Simulation summary

ordered AlP0.5As0.5 (space group R3m), (11-20) face, film thickness 13.8 Å by PBEsol → ionisation energy 5.5 eV